{"compound": "MnIn31As31Se", "space_group": "R3m", "method": "r²SCAN+rVV10", "volume per atom [Å3/atom]": 28}
{"compound": "Li2BaAl2O2N2", "space_group": "P42/m", "method": "r2SCAN", "E_f [eV per atom]": -2.0}